First-principles data

Calculations on Rb3KIn2Br6 [C2/m, No. 12] with r2SCAN+rVV10 yield an electron mass (along b) of 0.42 m_e, an electron mass (at 22° from the normal to the ab plane) of 0.60 m_e and an electron mass (along [10−1]) of 1.0 m_e.

With r2SCAN, we obtain for KNbO3 [Amm2] an electron mass (along a) of 0.37 m_e, an electron mass (along c) of 0.76 m_e and an electron mass (along b) of 0.99 m_e.

With r2SCAN, we obtain for NaInSe2 [R-3m, No. 166] an electron mass (in the ab plane) of 0.32 m_e and an electron mass (along c) of 0.52 m_e.

Calculations on W3MoSe4S4 [P3m1, No. 156] with r2SCAN+rVV10 yield an electron mass (in the ab plane) of 0.29 m_e.

Calculations on Cd5GeBr12 [C2/m] with r2SCAN+rVV10 yield an electron mass (at 3° from the normal to the ab plane) of 0.50 m_e and an electron mass (across that direction) of 0.39 m_e.

Calculations on CsZnPS4 [P21/m] with r2SCAN+rVV10 yield an electron mass (along b) of 0.90 m_e, an electron mass (at 10° from c) of 1.9 m_e and an electron mass (at 10° from the normal to the bc plane) of 5.5 m_e.

With r2SCAN+rVV10, we obtain for C13H15AlN2 [P-1] an electron mass (at 15° from c) of 2.5 m_e, an electron mass (at 2° from b) of 12 m_e and an electron mass (at 2° from the normal to the bc plane) of 15 m_e.

Calculations on LiNiPdO4 [Imma, No. 74] with r2SCAN+U yield an electron mass (along a) of 1.5 m_e, an electron mass (along b) of 3.6 m_e and an electron mass (along c) of 6.9 m_e.

With r2SCAN+rVV10, we obtain for Ag3At2Cl [Imm2] an electron mass (along b) of 0.14 m_e, an electron mass (along c) of 0.14 m_e and an electron mass (along a) of 0.15 m_e.

Calculations on NiS6Br2 [P-1] with r2SCAN+rVV10 yield an electron mass (at 13° from [1−10]) of 0.62 m_e, an electron mass (at 14° from c) of 3.5 m_e and an electron mass (at 26° from [110]) of 15 m_e.

With r2SCAN, we obtain for SrGa2O(BO3)2 [R32, No. 155] an electron mass (in the ab plane) of 0.57 m_e and an electron mass (along c) of 0.55 m_e.

With r2SCAN, we obtain for CaGa2(SeO3)4 [P-1, No. 2] an electron mass (at 3° from the normal to the bc plane) of 1.2 m_e, an electron mass (at 5° from [011]) of 3.5 m_e and an electron mass (at 29° from the normal to the ac plane) of 22 m_e.

Calculations on Li2Sr5Cl12 [C2/m, No. 12] with r2SCAN+rVV10 yield an electron mass (at 7° from c) of 0.53 m_e and an electron mass (across that direction) of 0.46 m_e.

With r2SCAN+U, we obtain for Na2CeVO4 [P2/m, No. 10] an electron mass (along b) of 9.7 m_e and an electron mass (along a) of 24 m_e.

With r2SCAN, we obtain for PbU2S5 [P2_1/c, No. 14] an electron mass (at 4° from the normal to the ab plane) of 8.1 m_e, an electron mass (along b) of 12 m_e and an electron mass (at 4° from a) of 37 m_e.

Calculations on CsSmMnBr6 [P312, No. 149] with r2SCAN+U+rVV10 yield an electron mass (in the ab plane) of 0.99 m_e and an electron mass (along c) of 3.6 m_e.